Crystal & Space group & System & Theory & Remark & Result \\
\hline
VSi2 & P6_222 & Br bound to the V vacancy, 4 V and 8 Si neighbouring Br, after migration of one Si from its own sublattice to that of V & DFT (r2SCAN) & - & q_Bader(Br) -0.69 e; bromine atomic volume V from Bader partitioning 17.1 Å^3 \\
RhSi & Pnma & Br bound to the Si vacancy, Br with 6 Rh and 4 Si neighbors & DFT (r2SCAN) & - & q_Bader(Br) -0.26 e; bromine atomic volume V from Bader partitioning 16.6 Å^3 \\
pristine W(110) & - & Br atom (in Br2Ti; bonded to Ti, and to W of the surface; one of 2 alike) of reacted TiBr4 (split into Br2Ti (on W) and 2 × Br (on W)), adsorbate coverage of 0.88 per nm² & r2SCAN on r2SCAN+rVV10 geometries & other products may be lower & ground-state q_Bader(Br) -0.60 e; Bader charge on Br in the core-hole state, including the charge of the hole -0.05 e; screening electrons gained by the adsorbate with the core hole (Bader count, which overstates charge transfer) 0.65 \\